## CsCu8 in P-3m1
r2SCAN+rVV10 results
total magnetic moment per atom: 0.00 Bohr magnetons per atom

## KNb12C8Se8 in P3m1
DFT (r2SCAN) results
enthalpy of formation: -0.83 eV/atom